With r²SCAN+rVV10, we obtain for the reaction SiMe3(NMe2) → SiMe3* + NMe2* (dissociative adsorption) on bare rutile SnO2(110) (1.29 nm² surface cell) (remark: not checked against measurements; sensitive to the slab's thickness) an energy of adsorption before reaction, with negative values for bound states of -1.82 eV.